First-principles data

## Li2NiO3 (C2/m)
r2SCAN+U+rVV10 results
net magnetization: 0.00 μB/atom

## LTA-type zeolite SiO$_2$, As-on-Si substitution (AsSi)
r2SCAN, against HSE06's band edges results
donor transition level below the conduction band minimum: 3.73 eV
acceptor ionization energy ΔE$_A$ from the valence band edge: 4.11 eV
depth of the deepest CTL from the closest band edge: 3.64 eV

## HfZr$_2$Se$_6$ (No. 164), interstitial Hf (Hf$_{i}$)
the study of a defect in HSE06 (with r2SCAN+rVV10's lattice and size correction) results
HSE06-calculated depth ΔE of the deepest defect level from the closer of E$_c$ and E$_v$: 0.26 eV

## L12 Pd$_3$Sn (No. 221), species: O2
r2SCAN meta-GGA results
energy released on O$_2$ uptake: 3.79 eV per molecule
first-step O$_2$ uptake by mass: 2.9 %

## CoP3 (Im-3), interstitial O
r2SCAN meta-GGA results
remark: with the framework broken
E$_{bind}$ (single O interstitial): 0.91 eV

## CaV$_3$O$_8$ (No. 11)
r2SCAN meta-GGA results
net magnetization: 0.00 μB/atom

## Al$_2$GeTe (No. 122), Pd-on-Al substitution (PdAl)
the study of a defect (r2SCAN+rVV10, against HSE06's band edges) results
ΔH$_f$ of the defect at E$_F$ = E$_{VBM}$ + E$_g$/2 in its most favorable growth limit: 3.21 eV

## TaRh4Al5 (P4/mmm)
r2SCAN, from the Fermi surface results
⟨ħω_p⟩: 3.81 eV

## La$_4$Ru (No. 141)
r2SCAN+rVV10 results
equilibrium crystal shape (ECS) elongation: 1
flatness of the Wulff polyhedron: 1.262
weighted surface energy of the Wulff shape: 0.85 J m⁻²
energy of formation for a particle 5 nanometres in size: 0.022 eV per atom
Wadell sphericity of the Wulff polyhedron: 0.91

## calcium-ferrite-type CaGa2O4 (Pnma)
r2SCAN meta-GGA results
mass density: 5.61 g cm⁻³
energy relative to competing phases: 0 meV atom⁻¹
cohesive energy E$_c$: 5.16 eV per atom

## Zn$_3$Al$_2$Se$_6$ (No. 5)
r2SCAN+rVV10, with faces that a learned potential relaxed and DFT didn't results
E$_{form}$ of a 5 nm particle from MLFF-relaxed slabs not re-relaxed in DFT: -0.782 eV per atom

## Sr$_3$Fe$_2$O$_5$ (No. 71)
r2SCAN, for its lowest face results
surface energy: 0.71 J m⁻²
ionization potential of the surface: 2.18 eV

## Zn$_3$Mn$_9$O$_{16}$ (No. 115), element: O, u: Mn 3.9
r2SCAN+U with 3.9 eV on Mn results
surface oxygen vacancy formation energy: 2.41 eV

## gamma-TeO2 (P212121), interstitial Br
r2SCAN, against HSE06's band edges results
donor transition level below the conduction band minimum: 2.72 eV
acceptor ionization energy ΔE$_A$ from the valence band edge: 1.53 eV

## MgZrN$_2$ (No. 141)
a fit to the RPA's screening (on r2SCAN's bands) results
screening wave vector: 1.42 Å⁻¹

## MnRuAs (P-62m)
r2SCAN meta-GGA results
rigidity modulus: 74 GPa
elastic modulus (E): 195 GPa